Simulation summary

We ran rev-vdW-DF2 on the reaction Ti(N(CH3)2)2Cl2* + SiH3* → Ti(N(CH3)2)2Cl* + SiH3Cl* on Si/Ti-terminated Ti5Si3(0001) (remark: the program warned about an electronic state; the barrier may be too low, as DFT didn't follow the whole path; the barrier may be far too high, as the path may not begin at the reactant's lowest pose) and found that its Ti-Cl distance in the transition state (breaking bond) is 3.44 Å, its Cl-Si distance in the transition state (forming bond) is 2.56 Å, its magnitude of the transition state's imaginary frequency (rigid slab) is 68 cm-1, its net Bader charge on the adsorbate in the transition state is -1.22 e and its zero-point correction to the forward barrier is -0.03 eV.